* cubic CeO$_2$(111) slab, 12.5 Å slab: HSE γ$_{surf}$ 0.78 J/m² [expt.: CeO2 (Fm-3m): mean surface energy 0.86 J/m² (surface enthalpy, hydrated surface, averaged over facets, calorimetry on nanoparticles)]
* B20 RuGe (space group P2$_1$3), Be$_\text{Ru}$ defect, 6.25% Be doping: r²SCAN unit-cell parameter a 4.844 Å, average bond length at the dopant site (13 nearest neighbors) 2.756 Å, ΔV/V (per-atom volumes) -0.606 %
* Sn$_2$Si$_6$C$_5$Ge$_3$ (space group Pm), Ge$_\text{Sn}^{×}$ defect (next to 2 C), 32-atom supercell, elemental reference states: r2SCAN-L (remark: doubtful: it includes the strain energy of another functional's geometry) formation enthalpy -1.15 eV
* SnSeTe (space group Pnma), (001) surface, 8.8 Å film: HSE (remark: doubtful: it includes the strain energy of another functional's geometry) γ$_{surf}$ 0.11 J/m²
* TaW2Mo8 (space group C2/m): EV93 calculated band gap 0.00 eV
* SrNiSO2 (space group Cmcm): PET-MAD-S 1.6 (machine-learned potential) (remark: doubtful: the cell and its end members may not have kept one structure) mixing energy relative to SrNiO$_3$ and SrNiS$_3$ in the P63/mmc structure 117.2 meV atom⁻¹
* Cs$_2$AgNbS$_4$ (space group P$\bar{1}$), Pb$_\text{Ag}$ defect, 1/4 substitution: HSE substitutional energy 1.46 eV
* YCoAl$_2$(001) slab (space group Cmcm), 3.5 Å slab: r2SCAN+rVV10+SOC (remark: doubtful) electronic DOS in a window of about ±0.2 eV centered on the Fermi energy 0.916 states/eV per atom
* Cs$_2$CaZn$_2$Se$_2$S$_2$ (space group C2/m): PET-OMAD-S+D3(BJ) (machine-learned potential) isotropic aggregate V$_S$ 2.150 km/s, Θ$_D$ (elastic) 241.2 K
* CdZn4S2Te3 (space group R3m): Stillinger-Weber (force field) K$_0$ 75 GPa
* NaLiRu$_2$O$_4$ (space group Fdd2): r²SCAN mass per unit volume 6.600 g/cm^3, mean nearest-neighbour distance 1.990 Å, unit-cell parameter a 10.19 Å, unit cell dimension b 10.50 Å, c-axis lattice parameter 5.573 Å, average distance from Li to its 6 nearest neighbors 2.092 Å
* Ti$_2$Mo$_5$ (space group R$\bar{3}$m): GGA-PBEsol electronic DOS in a window of about ±0.2 eV centered on the Fermi energy 0.772 states/eV per atom, modulus of rigidity (Hill average) 80.34 GPa, VRH-averaged elastic modulus E 215.6 GPa, C$_{11}$ 324.8 GPa, C$_{12}$ 174.3 GPa, C$_{13}$ 181.2 GPa
* BiSO$_3$F (space group P2$_1$/m): GGA-PBEsol (remark: without LO-TO splitting) highest optical phonon frequency at Γ 948 cm⁻¹
* Nb5Si3 (space group Fmmm), Ge substituting for Si (9-fold site), 1 in 12: SevenNet-0 (machine-learned potential) substitutional energy 0.62 eV
* AlVO$_4$ (space group F$\bar{4}$3m): mBEEF (remark: doubtful: it includes the strain energy of another functional's geometry) enthalpy of formation -2.90 eV per atom
* RbCuF3 (space group P4/mbm): r²SCAN electronic DOS in a window of about ±0.4 eV centered on the Fermi energy 0.289 states/eV per atom
* L12 Ni$_3$Fe (space group Pm$\bar{3}$m), Hf$_\text{Fe}$ defect, 1/8 substitution: HISS electronic DOS in a window of about ±0.4 eV centered on the Fermi energy 0.155 states/eV per atom, spin polarisation near the Fermi level 8.48 %, total magnetic moment per cell 36.84 μ_B, largest on-site spin moment 3.677 μ_B
* KFe2Se3 (space group Cmcm), (110) surface, 6.9 Å film: GGA-PBEsol work function Φ 3.69 eV
* BaAg2GeSeS3 (space group Cm): GGA-PBEsol calculated band gap 0.32 eV
* TiTa$_5$NiPt (space group Pmm2): EAM (force field) modulus of rigidity (Hill average) 39.05 GPa, VRH-averaged elastic modulus E 107.5 GPa, maximum zone-centre vibrational frequency of the computational cell 346.2 cm⁻¹, mixing energy relative to TiTa$_5$Pt$_2$ and TiTa$_5$Ni$_2$ in the P$\bar{4}$m2 structure 5.250 meV atom⁻¹, Poisson's ratio (Voigt–Reuss–Hill average) 0.377, polycrystalline longitudinal sound velocity 3.694 km/s
* Nb$_3$WMn$_8$ (space group P3m1), Cu$_\text{Mn}$ defect (site 2 of 4), 1/24 substitution: LDA (remark: doubtful: it includes the strain energy of another functional's geometry) substitutional energy 0.61 eV
* AgNCO (space group R$\bar{3}$), In$_\text{Ag}$ defect, 1/6 substitution: HSE substitutional energy -0.12 eV
* W$_4$Cr$_5$ (space group I4/mmm): GGA-PBEsol cell volume per atom 13.3 Å³ per atom
* Ba$_8$Pd$_3$P (space group R$\bar{3}$m), P$_\text{Pd}^{×}$ defect, 24-atom supercell: r²SCAN mean outward NN displacement Δr around the defect -0.023 Å, largest displacement magnitude among host-lattice atoms 0.066 Å